Simulation summary

According to r2SCAN-D4 on a saddle from the learned potential OrbMol-v2, the gas-phase ligand exchange SiH(N(CH3)2)3 + Al(CH3)3 → Si(CH3)(N(CH3)2)3 + AlH(CH3)2 (remark: not checked against measurements; DFT didn't confirm this saddle) has a transition-state electronic energy relative to the separated reactants (singlet path) of 39.4 kJ/mol.
According to r²SCAN, interstitial H in amorphous InGaZnO4 of low density (5.24 g/cm³) (charge 0, with H bonded to Zn at 1.69 Å, In at 2.18 Å, and 2.27 Å from the nearest O) (remark: a learned potential made the glass) has a Bader charge of H of -0.22 e.
At the r²SCAN level, GaAs (F-43m) with 6.25% of the As atoms replaced by Se (1.4×10²¹ cm⁻³) (periodic array of neutral dopants, at the undoped r2SCAN lattice, no spin-orbit coupling) (remark: the same calculation in HSE06 missed its lab check) shows a calculated change in the band gap on doping (between the host-like band edges) of -0.036 eV.
At the r2SCAN+rVV10 level, the reaction O-H* + InMe3 → O-InMe2* + CH4 (first ligand exchange) on hydroxylated monoclinic ZrO2(-111), with 4.5 bridging OH per nm² (1.33 nm² cell) (remark: includes a rearrangement of the surface) shows a zero-point correction to the adsorption energy before reaction of 0.07 eV.
According to PBE0-D3(BJ) on r2SCAN+rVV10 geometries, one Ar atom in amorphous Si3N4 (at one cell's bottleneck, in a ring of 7 Si and 7 N atoms, centred 1.15 Å from the nearest atom of the undisturbed glass, closest contact Ar to N 2.51 Å) (remark: not checked against measurements; a learned potential made the glass; bonds of the glass change; a lower path may be missing) has a barrier to permeation (highest point of the easiest path through the glass, relative to the free gas) of 7.00 eV and a barrier to diffusion (highest point of the easiest path through the glass, relative to the lowest site) of 5.95 eV.
At the RPBE//r2SCAN+rVV10 level, the etch step (*Si)SiF3 + F2(g) → *SiF + SiF4(g) (F2 breaking the last Si-Si back bond; once the site has reacted with 2 F2) on Si(111) with a full layer of F, one on each top Si atom (1.15 nm² cell) (remark: not checked against measurements; an adsorbed atom starts beneath the surface; other bonds change too) shows a reaction energy (from the separated reactants to the adsorbed products, before desorption) of -6.70 eV.
At the r²SCAN level, the tetragonal P42/nmc phase of HfO₂ with 6.25% Ce on cation sites, the dopants filling neighbouring cation planes one after another, planes normal to the polar phase's b axis (stress-free, Hf30Ce2O64 cell) (remark: not checked against measurements) shows a mean optical permittivity of 4.88.
At the r2SCAN+rVV10 level, one NH3 molecule in porous organosilicate glass (SiCOH) with a CH3:Si ratio of 2:3 (Si₂₇C₁₈O₄₅H₅₄ model) (at one cell's lowest site, centred 2.77 Å from the nearest atom of the undisturbed glass, closest contact H to O 2.31 Å, at rest) (remark: the glass is a bond-switching model) shows a harmonic wavenumber of the guest with the glass held still (highest mode) of 3560 cm-1, a harmonic wavenumber of the guest with the glass held still (2nd highest mode) of 3550 cm-1, a harmonic wavenumber of the guest with the glass held still (3rd highest mode) of 3430 cm-1, a harmonic wavenumber of the guest with the glass held still (4th highest mode) of 1650 cm-1, a harmonic wavenumber of the guest with the glass held still (5th highest mode) of 1650 cm-1 and a harmonic wavenumber of the guest with the glass held still (6th highest mode) of 1070 cm-1.
According to B2GP-PLYP-D3(BJ)//ωB97X-D3(BJ), gaseous SeCl4 (name: selenium tetrachloride) has an adiabatic electron affinity of 3.67 eV.
At the rev-vdW-DF2 level, SiH₃OCH(CH₃)₂ adsorbed on C49 TiSi₂(021) with Si termination (a < c < b setting) (remark: this method missed its lab check) shows an adsorption energy (negative if bound) of -0.59 eV and a formation energy (against CH4(g), H2O(g), SiH4(g) and H2(g)) of 0.85 eV.
According to transition-state theory on rev-vdW-DF2//r2SCAN+rVV10, HfCl4 adsorbed on a full inhibitor layer of acetylacetone (enol) (bound by Hacac → C5H7O2* + ½ H2; 2.7 per nm²) on clean Cu(111) (1.48 nm² cell, gas at 10 Pa) (remark: not checked against measurements; the inhibitors move aside, over an unknown barrier; with estimated vibrations) has a log10 of the equilibrium fractional coverage by the intact molecule, ignoring reactions (250 °C) of 0.0.
According to GGA-PBEsol, the point defect In(Si) in fluorite-type CoSi₂ [Fm3̄m, #225] (remark: not checked against measurements) has an isotropic principal value of the elastic dipole (positive if it expands the crystal) of 12.3 eV.